First-principles data

According to LDA, In4PAs2Sb (space group Pmm2) (-1.2% biaxial strain in the (001) plane) has a volume of 28.0 Å³/atom.
According to AM05, Mg2SnZnO4 (space group I4mm) has a mean electron mass of 0.31 m_e.
At the PBE+D3(BJ) level, tantalum tungsten molybdenum selenide (Ta₂WMoSe₈) (space group Pmm2) (+3.6% (010) biaxial strain, out-of-plane dimension fixed) shows a mean distance to the nearest neighbour of 2.577 Å, a shortest distance from Ta to its first shell of neighbours of 2.597 Å and a longest distance from Ta to its first shell of neighbours of 2.619 Å.
According to GLLB-SC, Sn₂SSe₃ (space group P3̄m1) (under biaxial strain of -1% in the (0001) plane) has a hole mass (harmonic mean over directions) of 0.556 m_e.
At the r²SCAN level, the La-Zn compound LaZn₂ (space group Imma) (under biaxial strain of +1.6% in the (001) plane) shows a density of states within about 0.2 eV of the Fermi level of 0.764 states/eV per atom, an energy relative to the unstrained cell of 2.778 meV/atom and a mean in-plane stress, positive in tension of 1.268 GPa.
At the LDA level, Ni₂SSe (space group P3m1) shows a density of states within about 0.4 eV of the Fermi level of 0.750 states/eV per atom.
At the GGA-PBE level, scandium indium oxide (ScInO₃) (space group R3c) (under biaxial strain of +1.5% in the (101̄0) plane) shows a mean electron mass of 0.39 m_e.
According to SCAN, defect chalcopyrite mercury thiogallate (space group I4̄) (+2% strain along [001], no Poisson relaxation) has a hole mass (harmonic mean over directions) of 0.426 m_e.